germanium (100)-(2×1) surface passivated with one OH and one H per dimer, OH groups in a line on one side of the dimer row, reaction O-H* + InMe3 → O-InMe2* + CH4 (first ligand exchange), 1.28 nm² surface cell
functional: r2SCAN+rVV10
bond distance of the new In-O bond in the product state: 2.09 Å

amorphous SiO₂ with 4.1 × 10¹⁴ OH groups/cm², reaction O-H* + O-InCl2* → (O)2InCl* + HCl (later ligand exchange; following O-H* + InCl3 → O-InCl2* + HCl; the grafted In is bonded to one O and one OH of the surface), 1.45 nm² supercell
functional: r2SCAN+rVV10
remark: may be largely strain; one patch of a glass that a learned potential made
final-state In–O bond length (new bond): 2.07 Å